Task: estimate the HSE06 result for BiGaO3 (bismuth gallium oxide) (space group P3_1).
Answer: calculated least direct gap 4.53 eV